Calculated properties

crystal & case & method & remark & adsorption energy (negative if bound) [eV] \\
\hline
SiCl$_{2}$ precursor or reactant on a fluorinated monoclinic HfO$_{2}$($\bar{1}$11) surface with 18.3 fluorine atoms per nm² & 0.76 intact molecules per nm² & HSE06-D3//r²SCAN+rVV10 & not checked against measurements; the surface is metastable, as it has a lower form & -0.63 \\